Calculated properties

When an O atom (bonded to 3 Ga; 3.62 Å from the defect) at an O vacancy holding one H (charge -1; as H on metal; the missing O was bonded to 3 Ga; nearest metals Ga at 1.9 Å, Ga at 2.0 Å, Ga at 2.6 Å, Ga at 3.2 Å and Ga at 3.4 Å) in amorphous oxide of In and Ga in the atomic ratio 1:5 is calculated with r2SCAN (remark: such values missed their lab check; a learned potential made the glass; metals trap two of the electrons, and in HSE06 such forms are almost never as stable as charge +1), the ¹⁷O NMR quadrupolar coupling parameter C_Q is 6.29 MHz and the quadrupole asymmetry parameter η is 0.40.